Computed values

When a dilute P solute in Mn2CoGe (Imm2) is calculated with DFT-r2SCAN (remark: it replaces Ge), the solution energy at the solubility limit is 1.19 eV and the volume change is -2.5 Å³ per solute atom.